Within LAK on r2SCAN geometries, an O atom (bonded to 1 In and 2 Ga; 3.81 Å from the defect) at interstitial H (charge +1; as a hydroxyl; nearest metals Ga at 2.5 Å, Ga at 2.5 Å, Zn at 2.6 Å, In at 2.7 Å and In at 2.7 Å) in amorphous oxide with a metal composition of In:Ga:Zn = 2:1:2 (remark: such values missed their lab check; a learned potential made the glass; includes a lasting rearrangement of the glass) is found to have a nuclear quadrupole coupling constant C_Q of ¹⁷O of 4.36 MHz.